Simulation summary

compound; system; functional; remark; computed Pb p gap-level centroid, E − E_VBM [eV]; computed minimum energy of the Pb p in-gap band above the VBM [eV]; computed top of the in-gap Pb p band, measured from the valence band maximum [eV]; Pb p gap-state occupancy [%]; share on Pb of the Pb p level in the gap [%]
3C-SiC (space group F-43m) doped with 1.5×10²¹ cm⁻³ Pb occupying 3.12% of the C sites; periodically repeated neutral dopants, lattice constants fixed at the undoped r2SCAN values, no SOC; r2SCAN; "not checked against measurements; the valence band edge is ill-defined"; 0.88; 0.49; 1.17; 100; 31